DFT results

With r2SCAN+rVV10, we obtain for CrMoBa₂O₆ (Fm3̄m, #225) (remark: doubtful) a density of states within about 0.4 eV of the Fermi level of 0.248 states/eV per atom, a spin polarisation near the Fermi level of -99.17 % and a largest spin moment on one atom of 2.375 μB.
Calculations on Ni₅Sb₂ (P1̄, #2) with r2SCAN+rVV10 yield a density of states within about 0.4 eV of the Fermi level of 0.717 states/eV per atom.